{"compound": "alpha-quartz silica", "system": "carbon incorporated on the oxygen sublattice next to germanium incorporated on the silicon sublattice (CO–GeSi), charge -1, spin 1/2, about C1 symmetry, nucleus: O with 2 Si at 1.60 to 1.65 Å, 2.81 Å from the atom with the most spin", "method": "HSE", "p-projected spin magnetization within the atom's PAW sphere [electrons]": 0.022}
{"compound": "beta-silicon nitride", "system": "boron incorporated on the silicon sublattice next to oxygen incorporated on the nitrogen sublattice (BSi–ON), charge -1, spin 1/2, on the N site with 3 Si at a mean 1.74 Å, about C1 symmetry, nucleus: N with 3 Si at 1.71 to 1.74 Å, 2.86 Å from the atom with the most spin", "method": "HSE", "remark": "this charge is never the stable one", "p-projected spin magnetization within the atom's PAW sphere [electrons]": 0.011}
{"compound": "monoclinic hafnium oxide", "system": "cobalt interstitial (Co_i), charge +1, spin 1, about Ci symmetry, nucleus: O with 4 Hf at 2.17 to 2.27 Å, 2.61 Å from the atom with the most spin, mean of 2 alike", "method": "HSE", "p-projected spin magnetization within the atom's PAW sphere [electrons]": 0.013}